Computed values

| crystal | system | theory | remark | initial-state Ga 1s core-level binding energy shift relative to the Ga average in the defect-free film [eV] | ΔE_B(Ga 1s, initial state) with respect to the same site in the defect-free cell [eV] |
|---|---|---|---|---|---|
| amorphous InGaZnO4 of low density (5.53 g/cm³) | Ga atom (bonded to 4 O; 2.88 Å from the defect) at an O vacancy (charge 0; the missing O was bonded to 2 In and 1 Ga; nearest metals In at 1.9 Å, In at 2.0 Å, Ga at 2.9 Å, Zn at 3.9 Å and Zn at 4.0 Å) | r2SCAN meta-GGA | not checked against measurements; a learned potential made the glass; with the core hole its sign may differ | 0.21 | 0.00 |
| amorphous Ga2O3 | Ga atom (bonded to 5 O; 2.83 Å from the defect) at interstitial H (charge -1; as H on metal; nearest metals Ga at 1.6 Å, Ga at 2.5 Å, Ga at 2.6 Å, Ga at 2.8 Å and Ga at 3.7 Å) | r2SCAN meta-GGA | not checked against measurements; a learned potential made the glass; usually not the lowest form at this charge; includes a lasting rearrangement of the glass; without the cell's charged background, about 0.2 eV higher per unit of positive charge; with the core hole its sign may differ | -0.31 | -0.17 |
| amorphous In-Ga-Zn oxide (In:Ga:Zn = 1:2:1) | Ga atom (bonded to 4 O; 3.37 Å from the defect) at an O vacancy (charge 0; the missing O was bonded to 3 Ga; nearest metals Ga at 1.5 Å, Ga at 1.7 Å, Ga at 2.6 Å, Ga at 3.4 Å and Zn at 3.4 Å) | r2SCAN meta-GGA | not checked against measurements; a learned potential made the glass; with the core hole its sign may differ | -0.25 | 0.02 |
| amorphous In-Ga oxide (In:Ga = 1:5) | Ga atom (bonded to 4 O; 3.69 Å from the defect) at interstitial H (charge +1; as a hydroxyl; nearest metals Ga at 2.3 Å, Ga at 2.6 Å, Ga at 2.6 Å, Ga at 2.7 Å and Ga at 2.9 Å) | r2SCAN meta-GGA | not checked against measurements; a learned potential made the glass; without the cell's charged background, about 0.2 eV higher per unit of positive charge; with the core hole its sign may differ | 0.27 | 0.06 |
| amorphous gallium-zinc oxide (1:1 Ga:Zn) | Ga atom (bonded to 4 O; 3.64 Å from the defect) at an O vacancy holding one H (charge -1; as H on metal; the missing O was bonded to 2 Ga and 2 Zn; nearest metals Ga at 1.3 Å, Zn at 1.8 Å, Zn at 2.1 Å, Zn at 3.2 Å and Zn at 3.4 Å) | r2SCAN meta-GGA | not checked against measurements; a learned potential made the glass; metals trap two of the electrons, and in HSE06 such forms are almost never as stable as charge +1; without the cell's charged background, about 0.2 eV higher per unit of positive charge; with the core hole its sign may differ | -0.18 | -0.10 |
| a-In–Ga–Zn–O with cation ratio In:Ga:Zn = 1:1:4 | Ga atom (bonded to 4 O; 3.97 Å from the defect) at an O vacancy (charge 0; the missing O was bonded to 1 In, 1 Ga and 1 Zn; nearest metals Ga at 1.4 Å, Zn at 1.5 Å, In at 2.8 Å, Ga at 3.3 Å and Zn at 3.5 Å) | r2SCAN meta-GGA | not checked against measurements; a learned potential made the glass; with the core hole its sign may differ | -0.12 | -0.13 |
| a-In–Ga–Zn–O with cation ratio In:Ga:Zn = 1:3:2 | Ga atom (bonded to 4 O; 2.43 Å from the defect) at an O vacancy holding one H (charge -1; as H on metal; the missing O was bonded to 3 Ga; nearest metals Ga at 1.4 Å, In at 2.1 Å, Zn at 2.4 Å, Ga at 3.3 Å and Ga at 3.4 Å) | r2SCAN meta-GGA | not checked against measurements; a learned potential made the glass; metals trap two of the electrons, and in HSE06 such forms are almost never as stable as charge +1; without the cell's charged background, about 0.2 eV higher per unit of positive charge; with the core hole its sign may differ | -0.01 | -0.15 |
| a-In–Ga–Zn–O with cation ratio In:Ga:Zn = 1:1:2 | Ga atom (bonded to 4 O; 3.05 Å from the defect) at an O vacancy (charge 0; the missing O was bonded to 2 In and 2 Zn; nearest metals Zn at 1.7 Å, In at 2.2 Å, In at 2.6 Å, Zn at 3.0 Å and Ga at 3.1 Å) | r2SCAN meta-GGA | not checked against measurements; a learned potential made the glass; with the core hole its sign may differ | -0.01 | 0.25 |
| amorphous indium-gallium oxide (1:1 In:Ga) | Ga atom (neighbours O at 1.83, 1.86 and 1.89 Å; H at 1.58 Å; nearest metal Ga at 2.90 Å; 1.58 Å from the defect) at an O vacancy holding two H (charge +2; as one H on metal and a hydroxyl; the missing O was bonded to 1 In and 2 Ga; nearest metals Ga at 1.6 Å, In at 2.1 Å, Ga at 2.7 Å, Ga at 3.0 Å and In at 3.2 Å) | r2SCAN meta-GGA | not checked against measurements; a learned potential made the glass; without the cell's charged background, about 0.2 eV higher per unit of positive charge; with the core hole its sign may differ | 0.35 | 0.63 |
| amorphous indium-gallium oxide (1:2 In:Ga) | Ga atom (bonded to 4 O; to 5 O without the defect; 1.79 Å from the defect) at an O vacancy (charge +2; the missing O was bonded to 1 In and 2 Ga; nearest metals Ga at 1.8 Å, Ga at 2.2 Å, In at 2.7 Å, Ga at 3.5 Å and Ga at 3.5 Å) | r2SCAN meta-GGA | not checked against measurements; a learned potential made the glass; includes a lasting rearrangement of the glass; without the cell's charged background, about 0.2 eV higher per unit of positive charge; with the core hole its sign may differ | 0.22 | -0.12 |
| amorphous In-Ga-Zn oxide (In:Ga:Zn = 2:1:3) | Ga atom (neighbours O at 1.81, 1.84 and 1.87 Å; H at 1.58 Å; nearest metal Zn at 2.93 Å; 1.58 Å from the defect) at interstitial H (charge -1; as H on metal; nearest metals Ga at 1.6 Å, Ga at 2.0 Å, Zn at 2.6 Å, Zn at 3.1 Å and In at 3.3 Å) | r2SCAN meta-GGA | not checked against measurements; a learned potential made the glass; usually not the lowest form at this charge; without the cell's charged background, about 0.2 eV higher per unit of positive charge; with the core hole its sign may differ | -0.10 | 0.00 |
| a-In–Ga–Zn–O with cation ratio In:Ga:Zn = 4:2:3 | Ga atom (bonded to 4 O; 3.15 Å from the defect) at an O vacancy holding one H (charge -1; as H on metal; the missing O was bonded to 2 In and 1 Ga; nearest metals In at 1.9 Å, In at 2.1 Å, Ga at 2.9 Å, In at 3.1 Å and Ga at 3.2 Å) | r2SCAN meta-GGA | not checked against measurements; a learned potential made the glass; it may ionize in a larger cell; metals trap two of the electrons, and in HSE06 such forms are almost never as stable as charge +1; includes a lasting rearrangement of the glass; without the cell's charged background, about 0.2 eV higher per unit of positive charge; with the core hole its sign may differ | -0.11 | 0.00 |
| amorphous In-Ga oxide (In:Ga = 3:1) | Ga atom (bonded to 5 O; 2.79 Å from the defect) at interstitial H (charge -1; as a hydroxyl; nearest metals In at 2.6 Å, In at 2.6 Å, In at 2.7 Å, Ga at 2.8 Å and Ga at 2.9 Å) | r2SCAN meta-GGA | not checked against measurements; a learned potential made the glass; it may ionize in a larger cell; metals trap two of the electrons, and in HSE06 such forms are almost never as stable as charge +1; without the cell's charged background, about 0.2 eV higher per unit of positive charge; with the core hole its sign may differ | 0.41 | 0.21 |
| a-In–Ga–Zn–O with cation ratio In:Ga:Zn = 4:1:1 | Ga atom (bonded to 4 O; 2.48 Å from the defect) at interstitial H (charge -1; as a hydroxyl; nearest metals Ga at 2.5 Å, Zn at 2.7 Å, In at 2.7 Å, Zn at 3.1 Å and In at 3.2 Å) | r2SCAN meta-GGA | not checked against measurements; a learned potential made the glass; it may ionize in a larger cell; metals trap two of the electrons, and in HSE06 such forms are almost never as stable as charge +1; without the cell's charged background, about 0.2 eV higher per unit of positive charge; with the core hole its sign may differ | 0.16 | 0.40 |
| a-In–Ga–Zn–O with cation ratio In:Ga:Zn = 2:2:1 | Ga atom (bonded to 4 O; 3.42 Å from the defect) at interstitial H (charge +1; as a hydroxyl; nearest metals Zn at 2.4 Å, In at 2.4 Å, Zn at 2.6 Å, Ga at 2.7 Å and Zn at 2.9 Å) | r2SCAN meta-GGA | not checked against measurements; a learned potential made the glass; without the cell's charged background, about 0.2 eV higher per unit of positive charge; with the core hole its sign may differ | 0.33 | 0.10 |
| a-In–Ga–Zn–O with cation ratio In:Ga:Zn = 2:1:2 | Ga atom (bonded to 4 O; 3.14 Å from the defect) at an O vacancy (charge +2; the missing O was bonded to 2 In and 1 Zn; nearest metals In at 2.3 Å, In at 2.4 Å, Zn at 2.8 Å, In at 2.8 Å and In at 3.1 Å) | r2SCAN meta-GGA | not checked against measurements; a learned potential made the glass; without the cell's charged background, about 0.2 eV higher per unit of positive charge; with the core hole its sign may differ | -0.07 | 0.00 |